Computed values

Calculations on Ti2Sb (P63/mmc, hexagonal) with TPSS yield a DOS within ~0.4 eV of EF of 1.129 states/eV per atom.
Calculations on SnGeSe4 (I-4, tetragonal) (1 + 1 superlattice) with DD-PBE0 yield an onset of the high-absorption region (α ≥ 10/μm) of 2.745 eV, a reflectance (589 nm) of 23.87 %, a RI at 589 nm of 2.910, an absorption index k at 589 nm of 0.000, a RI at 193 nm of 1.978 and an absorption index k at 193 nm of 1.781.
Calculations on Ca2AgMg (P21/m, monoclinic) with PET-MAD-S 1.6 (machine-learned potential) yield an E_form of -0.17 eV/atom.
Calculations on TiWMn (I4mm, tetragonal) with PET-OMat-S (machine-learned potential) yield an E_form of -0.17 eV/atom.
Calculations on NbMoCN (P-3m1, trigonal) (2 + 2 superlattice) with TM yield a volume per atom of 10.7 Å³/atom.
With DFT (PBEsol), we obtain for WC-type MoN an E_form of -0.50 eV/atom. In experiments on MoN (phase not stated), the formation enthalpy is -17 kcal/mol, or -0.369 eV/atom.
With MACE-MPA-0 (machine-learned potential), we obtain for CoInSn (P4/mbm) (1 + 1 superlattice) a Hill shear modulus of 47.04 GPa, a modulus of elasticity (Hill average) of 120.0 GPa, a VRH Poisson's ratio of 0.276, an isotropic aggregate VP of 4.177 km s⁻¹, a transverse elastic wave velocity in the polycrystal of 2.324 km s⁻¹ and an elastic Debye temperature θD of 290.9 K.
Calculations on Zn2In2As2SeS (Pm) (1 + 1 superlattice) with r2SCAN meta-GGA yield a volume per atom of 25.0 Å³/atom.
With DFT (PBEsol), we obtain for In4TeS (C2/m, monoclinic) (2 + 2 superlattice) a density ρ of 6.367 g cm⁻³, an avg. NN distance rNN of 2.870 angstrom, a length of lattice vector a of 12.69 angstrom, a lattice constant b of 4.181 angstrom, a lattice parameter c of 12.17 angstrom and an interaxial angle β in the conventional cell of 90.08 deg.
Calculations on La2Au2AlInGa4 (Pmm2) (1 + 1 superlattice) with r2SCAN+SOC yield a DOS within ~0.4 eV of EF of 0.278 states/eV per atom.
With r2SCAN+D3(BJ), we obtain for Nb2S (P4/nmm, tetragonal) an E_form of -0.83 eV/atom.
With r2SCAN meta-GGA, we obtain for ScCo2AlGa (Cmmm) (1 + 1 superlattice) a volume per atom of 14.9 Å³/atom.
With AM05, we obtain for Pt2Cu3Ag3 (R-3m, rhombohedral) (1 + 1 superlattice) (remark: doubtful: it includes the strain energy of another functional's geometry) an E_form of 0.04 eV/atom.
Calculations on a two-dimensional crystal of In2SeS (two layers, parallel, S over Se) with r2SCAN+D3(BJ) (remark: doubtful) yield a conduction band minimum below the vacuum level of 4.27 eV.
With HSE06 hybrid DFT, we obtain for BGe2As (I-42d, tetragonal) a volume per atom of 17.8 Å³/atom.
With DFT (PBEsol), we obtain for Cd3Zn3SeSTe4 (P1, triclinic) (2 + 2 superlattice) a volume per atom of 28.4 Å³/atom.